Calculated properties

LDA gives Co2CuAl (space group P4/mmm, No. 123) a density of states within about 0.2 eV of the Fermi energy of 1.264 states/eV per atom, a mean Fermi velocity ⟨vF⟩ of 1.858 10⁵ m/s, a spin polarization ratio near the Fermi energy of -69.81 % and a highest spin moment of any atom of 0.566 μ_B.